Calculated properties

DFT-r2SCAN gives a Zn interstitial in Al1 Sb1 (neutral charge state) a Zn self-force constant (same in all directions) of 3.3 eV/Å².
DFT-PBEsol predicts that interstitial Zn in β-Si3N4 (P63/m) (neutral) (remark: rough, as an atom is too loosely held to be harmonic) has a Zn self-force constant along the softest principal axis of 0.6 eV/Å², an on-site force constant of Zn along the intermediate principal axis of 6.7 eV/Å² and an on-site spring constant k_max of zinc in the direction of greatest stiffness of 6.7 eV/Å².